Calculated properties

[r2SCAN+rVV10] pristine NiSi(010) in the Pnma setting with b as the smallest lattice parameter, surface Si atom (bonded to 4 Ni, and to B of the adsorbate; 0.1 Å above the adsorbate-free surface's top heavy atom) beside reacted BCl3 (split into BCl2 (on Ni and Si) and Cl (on Si)), coverage 0.89 per nm² (remark: the thin slab distorts; the surface is metastable, as it has a lower form; other products may be lower): shortest Si–Ni bond = 2.31 Å, maximum Si–Ni bond length = 2.42 Å, substrate–adsorbate bond distance d(Si–B) = 2.10 Å